Simulation summary

formula & space group & case & functional & remark & result & lab value \\
\hline
tetragonal CN3Nb2Ta2 & P4/mmm & - & LDA (VWN) & - & near-Fermi-level density of states (DOS, window half-width ≈ 0.2 eV) 0.477 states/eV per atom & - \\
Cr2ZrCN2 & I4mm & -1.2% biaxial strain in the (001) plane & r²SCAN & - & near-Fermi-level density of states (DOS, window half-width ≈ 0.2 eV) 0.401 states/eV per atom; DOS spin polarization near E_F 64.53 %; largest local magnetic moment (spin contribution) 2.827 μ_B; strain energy 5.719 meV/atom; average in-plane stress (tensile positive) -7.248 GPa & - \\
antifluorite dimagnesium stannide & Fm-3m & at p = 3 GPa & PBE & doubtful & near-Fermi-level density of states (DOS, window half-width ≈ 0.2 eV) 0.073 states/eV per atom & - \\
hexagonal ReS4Zr & P-6m2 & at p = 2 GPa & rev-vdW-DF2 & - & near-Fermi-level density of states (DOS, window half-width ≈ 0.2 eV) 0.617 states/eV per atom & - \\
orthorhombic S5TaV & Pmm2 & strained +2.25% in shear between [100] and [010] & PBE+D3(BJ) & - & near-Fermi-level density of states (DOS, window half-width ≈ 0.2 eV) 0.269 states/eV per atom; strain energy 0.731 meV/atom; shear stress σ_s 0.435 GPa & - \\
trigonal CuGa2 & P-3m1 & lattice parameters set to Al2Cu values & PBE & - & near-Fermi-level density of states (DOS, window half-width ≈ 0.2 eV) 0.280 states/eV per atom; mean Fermi velocity ⟨v_F⟩ 10.26 10⁵ m/s; direction-averaged ω_p 8.793 eV; Drude plasma frequency for light polarized in the basal plane 9.687 eV; ħω_p,c 6.653 eV; directionally averaged resistivity–mean free path product 8.319 10⁻¹⁶ Ω m² & - \\
trigonal AgIn & P3m1 & uniaxial ε_[0001] = +1.6%, ε_⊥ = 0 & revPBE & doubtful & near-Fermi-level density of states (DOS, window half-width ≈ 0.2 eV) 0.333 states/eV per atom & - \\
Nb3Mo3C4 & P4mm & at 5 GPa & LAK & - & near-Fermi-level density of states (DOS, window half-width ≈ 0.2 eV) 0.443 states/eV per atom & - \\
L11 CoPt & R-3m & -3% uniaxial strain along [0001] & PBEsol & - & near-Fermi-level density of states (DOS, window half-width ≈ 0.2 eV) 1.083 states/eV per atom; mean Fermi velocity ⟨v_F⟩ 3.823 10⁵ m/s; DOS spin polarization near E_F -64.08 %; largest local magnetic moment (spin contribution) 1.823 μ_B; uniaxial stress (+ tensile, − compressive) -11.82 GPa & unstrained CoPt (CuAuI type, P4/mmm): ordered moment 1.6 μB (for Co, atomically ordered) \\
trigonal Co2NiRu3 & P-3m1 & lattice parameters set to Fe3Co2Ni values & PBE & - & near-Fermi-level density of states (DOS, window half-width ≈ 0.2 eV) 1.246 states/eV per atom; DOS spin polarization near E_F -4.42 %; largest local magnetic moment (spin contribution) 0.990 μ_B & - \\
Pt3Ge2 & Cmcm & +1.2% uniaxial strain along [010] & PBEsol & - & near-Fermi-level density of states (DOS, window half-width ≈ 0.2 eV) 0.399 states/eV per atom; strain energy 0.917 meV/atom; uniaxial stress (+ tensile, − compressive) 1.659 GPa & - \\
orthorhombic CrMnO4 & Cmmm & -2.25% uniaxial strain parallel to [100] & PBE & - & near-Fermi-level density of states (DOS, window half-width ≈ 0.2 eV) 0.299 states/eV per atom; DOS spin polarization near E_F -71.36 %; largest local magnetic moment (spin contribution) 2.179 μ_B; strain energy 6.815 meV/atom; uniaxial stress (+ tensile, − compressive) -10.37 GPa & - \\